Simulation summary

When tetragonal Al2CTe (#122) is calculated with r2SCAN meta-GGA, the formation energy is -0.26 eV per atom.